Q: What does RPBE//rev-vdW-DF2 give for cyclo[CCCHCHCH] adsorbed on Al-terminated Al3Ta(110) (remark: the same calculation in rev-vdW-DF2 missed its lab check)?
A: The formation energy referenced to gas-phase CH4 and H2 is 7.65 eV.

Task: estimate the optB88-vdW//rev-vdW-DF2 result for BH2 on the (110) surface of tungsten (remark: the same calculation in rev-vdW-DF2 missed its lab check).
Answer: formation energy referenced to gas-phase BH3 and H2 -2.46 eV

Task: estimate the r2SCAN result for oxygen interstitial defect in a-In-Ga-O, In/Ga = 1/5 (at a site where it rests at charge 0 as a peroxide ion, with O bonded to Ga at 1.89 Å, In at 2.19 Å, and O bonded to Ga at 1.92 Å, Ga at 1.99 Å, Fermi level at the conduction band minimum, against ½O2) (remark: a learned potential made the glass; not checked against measurements, and a related check on crystals missed; a single hole may be bound too weakly; one site in one model; a lower form of another sort isn't counted).
Answer: E_form, charge state -1 -0.10 eV

Task: estimate the RPBE//rev-vdW-DF2 result for adsorbed O atom on TiN(100) with mixed N–Ti termination (remark: the same calculation in rev-vdW-DF2 missed its lab check).
Answer: formation energy referenced to gas-phase H2O and H2 -0.57 eV

Task: estimate the HISS result for nitrogen substituting for oxygen in amorphous indium gallium zinc oxide (In:Ga:Zn = 5:1:6) (O site with O–In bonds of 2.14, 2.20 and 2.21 Å before defect formation, εF at the CBM, μ = ½E(N2) and ½E(O2)) (remark: a learned potential made the glass; not checked against measurements, and a related check on crystals missed; a single hole may be bound too weakly; one site in one model).
Answer: E_form, charge state 0 5.05 eV

Q: What does optB88-vdW//rev-vdW-DF2 give for AlH(CH3) adsorbed on the Al/Ir termination of IrAl(110) (remark: the same calculation in rev-vdW-DF2 missed its lab check; a bond is so stretched that an adsorbate may be little more than its pieces)?
A: The E_f relative to Al(s) and CH4(g) is -1.85 eV.

Q: What does HSE06 give for F on O's site in amorphous InGaZnO4 (cooled at 270 K/ps) (at an O site originally bonded to Ga at 1.83 Å, Zn at 2.02 Å, In at 2.14 Å, In at 2.21 Å, Fermi level at the conduction band minimum, against ½F2 and ½O2) (remark: a learned potential made the glass; not checked against measurements; one site in one model; includes a lasting rearrangement of the glass)?
A: The E_form, charge state -1 is 1.10 eV.

Task: estimate the HISS result for interstitial O in a non-crystalline In-Ga-Zn mixed oxide (In:Ga:Zn = 3:2:1 by moles of metal) (at a site where it rests at charge 0 as a peroxide ion, with O bonded to In at 2.15 Å, Zn at 2.17 Å, In at 2.55 Å, and O bonded to Ga at 1.88 Å, Zn at 2.19 Å, Fermi level at the conduction band minimum, against ½O2) (remark: a learned potential made the glass; not checked against measurements, and a related check on crystals missed; a single hole may be bound too weakly; one site in one model).
Answer: E_form, charge state -1 -0.20 eV

Q: What does r2SCAN+rVV10//rev-vdW-DF2 give for Al(CH3)3F adsorbed on an aluminum-terminated RuAl(100) slab precovered with 16.7 fluorine atoms per nm² (1.07 nm² of surface per periodic cell) (remark: the same calculation in rev-vdW-DF2 missed its lab check on clean surfaces; the surface itself rearranges; an adsorbed state may be short-lived; the search may have missed a lower arrangement of the layer)?
A: The formation energy ΔEf with respect to solid aluminum and gaseous CH4, HF and H2 is 0.76 eV.

Q: What does RPBE//rev-vdW-DF2 give for ring-C6 adsorbed on Rh(111) (ring-C6: a ring of bare carbon atoms) (remark: the same calculation in rev-vdW-DF2 missed its lab check)?
A: The formation energy referenced to gas-phase CH4 and H2 is 12.43 eV.

Q: What does rev-vdW-DF2 give for SiHI adsorbed on the Si-terminated C54 TiSi2(111) surface (remark: this method missed its lab check)?
A: The ΔE_form with SiH4, HI and H2 gases as the energy reference is -1.39 eV.

Task: estimate the r2SCAN+rVV10//rev-vdW-DF2 result for Ni(NO) adsorbed on Al/Ni-terminated NiAl(110) (remark: the same calculation in rev-vdW-DF2 missed its lab check).
Answer: formation energy ΔEf with respect to solid nickel and gaseous NH3, H2O and H2 3.32 eV

Q: What does rev-vdW-DF2 give for SiClCH3 adsorbed on Si-terminated CoSi2(111) (remark: this method missed its lab check)?
A: The formation energy relative to CH4(g), SiH4(g), HCl(g) and H2(g) is -1.52 eV.

Task: estimate the optB86b-vdW on r2SCAN geometries result for a neutral Nb vacancy in Nb4N3 (I4/mmm) (remark: not checked against measurements).
Answer: formation energy relative to bulk Nb 2.07 eV

Task: estimate the HISS result for substitutional N on the O site in amorphous In-Ga-O (In:Ga = 1:2) (O site with bonds to Ga (1.81, 1.86 Å) and In (2.06 Å) before defect formation, εF at the CBM, μ = ½E(N2) and ½E(O2)) (remark: a learned potential made the glass; not checked against measurements, and a related check on crystals missed; a single hole may be bound too weakly; one site in one model).
Answer: E_form, charge state 0 4.79 eV

Q: What does HSE06 give for an H interstitial near the interface of pseudomorphic Al0.25Ga0.75N with GaN(0001) (5.2 Å into the Al0.25Ga0.75N from interface 2, the N face, (000-1), of GaN against Al0.25Ga0.75N, bonded to 1 Ga + 1 N at charge +1, bonded to 3 Ga at charge -1, Fermi level at the VBM of GaN, against H2 molecules) (remark: one site in one model; not checked against measurements)?
A: The E_form(q = +1) is -0.61 eV, the E_form(q = 0) is 3.00 eV and the E_form(q = -1) is 4.87 eV.

Task: estimate the rev-vdW-DF2 result for CHCCHCHC adsorbed on the (10-12) facet of NbSi2 with Si as the terminating layer (remark: this method missed its lab check).
Answer: formation energy referenced to gas-phase CH4 and H2 5.30 eV

Q: What does r2SCAN+rVV10//rev-vdW-DF2 give for Sc(Me-amd)Cp adsorbed on Al/Sc-terminated Al3Sc(111) (Me-amd: N,N'-dimethylacetamidinate) (remark: the same calculation in rev-vdW-DF2 missed its lab check)?
A: The formation energy ΔEf with respect to solid scandium and gaseous CH4, NH3 and H2 is 6.77 eV.

Q: What does optB88-vdW//rev-vdW-DF2 give for iPr-amd adsorbed on Cu(111) (iPr-amd: N,N'-diisopropylacetamidinate) (remark: the same calculation in rev-vdW-DF2 missed its lab check)?
A: The ΔE_form with CH4, NH3 and H2 gases as the energy reference is 5.78 eV.

Q: What does RPBE//rev-vdW-DF2 give for SiClOH adsorption on Ru/Si-terminated CsCl-type RuSi(110) (remark: the same calculation in rev-vdW-DF2 missed its lab check)?
A: The formation energy relative to H2O(g), SiH4(g), HCl(g) and H2(g) is -1.91 eV.

Q: What does rev-vdW-DF2 give for Hf(HI)(NH)I2 adsorbed on the Hf/N termination of HfN(100) (remark: this method missed its lab check; the program warned about an electronic state)?
A: The formation energy ΔEf with respect to solid hafnium and gaseous HI, NH3 and H2 is -6.75 eV.

Task: estimate the r2SCAN+rVV10//rev-vdW-DF2 result for Ru(CF3C(O)CC(CF3)O)(hfac)(CO)2 adsorbed on Ru(0001) (hfac: hexafluoroacetylacetonate) (remark: the same calculation in rev-vdW-DF2 missed its lab check).
Answer: formation energy (reference states: Ru(s), CH4(g), H2O(g), HF(g), H2(g)) 20.32 eV

Q: What does rev-vdW-DF2 give for Ti(CH3NCH2)(N(CH3)2) adsorbed on Si-terminated TiSi(210) (axes b < c < a) (remark: this method missed its lab check)?
A: The formation energy ΔEf with respect to solid titanium and gaseous CH4, NH3 and H2 is 1.66 eV.

Q: What does optB88-vdW//rev-vdW-DF2 give for SiI2CH2CHCH2 adsorbed on Si-terminated IrSi(011) (axes b < a < c) (remark: the same calculation in rev-vdW-DF2 missed its lab check; some starts fell apart, so it may be short-lived)?
A: The formation energy relative to CH4(g), SiH4(g), HI(g) and H2(g) is -1.18 eV.

Task: estimate the DD-PBE0 result for the V_O-2H complex in a-InGaZnO with In:Ga:Zn = 1:4:1 (averaged over sites, Fermi level at EC, chemical potentials from ½O2 and ½H2) (remark: a learned potential made the glass; not checked against measurements).
Answer: E_form, charge state +2 4.65 eV and E_form, charge state 0 4.05 eV

Task: estimate the DD-PBE0 result for N on O's site in amorphous In-Ga oxide (In:Ga = 2:1) (at an O site originally bonded to Ga at 1.85 Å, In at 2.07 Å, In at 2.11 Å, Fermi level at the conduction band minimum, against ½N2 and ½O2) (remark: a learned potential made the glass; not checked against measurements, and a related check on crystals missed; a single hole may be bound too weakly; one site in one model; may include the glass's own relaxation).
Answer: E_form, charge state 0 4.73 eV

Q: What does r2SCAN+rVV10//rev-vdW-DF2 give for MoHCp2 adsorbed on Mo(321) (remark: the same calculation in rev-vdW-DF2 missed its lab check; some starts fell apart, so it may be short-lived)?
A: The formation energy, ΔE_form, using solid Mo, CH4 gas and H2 gas as references is 7.77 eV.

Q: What does r2SCAN+rVV10//rev-vdW-DF2 give for CHC adsorbed on Co/Si-terminated CoSi(100) precovered with 15.4 Si per nm² (1.17 nm² cell) (remark: the same calculation in rev-vdW-DF2 missed its lab check on clean surfaces; the surface itself rearranges; the slab's lower magnetic state isn't used)?
A: The formation energy referenced to gas-phase CH4 and H2 is 2.96 eV and the ΔΔE_ads vs. clean surface (positive = weaker binding) is -0.55 eV.

Q: What does HSE06 (relaxed in HSE06) give for interstitial molecular N2 in amorphous indium gallium oxide (In:Ga = 3:1) (at a site beside a void where it rests at charge 0 as an N2 molecule, with N bonded to In at 2.60 Å, and N bonded to In at 2.49 Å, Fermi level at the conduction band minimum, against N2 gas) (remark: a learned potential made the glass; not checked against measurements; without dispersion; one site in one model)?
A: The E_form, charge state 0 is 2.08 eV.

Task: estimate the HSE06 result for interstitial H in amorphous In-Ga-Zn oxide (In:Ga:Zn = 5:1:3) (mean over sites, Fermi level at the conduction band minimum, against ½H2) (remark: a learned potential made the glass; not checked against measurements).
Answer: E_form, charge state +1 -1.05 eV and energy of formation at charge -1, taking only the hydride form for charge -1 1.41 eV

Task: estimate the r2SCAN result for nitrogen substituting for oxygen in amorphous indium gallium zinc oxide (In:Ga:Zn = 2:1:1) (O site with Ga, Zn and In neighbors at 1.84, 1.86 and 2.14 Å in the pristine host, Fermi level at the CBM, relative to ½N2 and ½O2) (remark: a learned potential made the glass; not checked against measurements, and a related check on crystals missed; one site in one model).
Answer: E_form, charge state -1 3.81 eV

Q: What does HSE06 give for fluorine substituting for oxygen in amorphous indium gallium zinc oxide (In:Ga:Zn = 2:3:1) (host O site with Ga/Zn/In/In neighbours originally at 1.86/2.05/2.10/2.30 Å, EF at CB minimum, w.r.t. ½F2 and ½O2) (remark: a learned potential made the glass; not checked against measurements; one site in one model)?
A: The E_form, charge state +1 is -0.67 eV and the E_form, charge state -1 is 1.58 eV.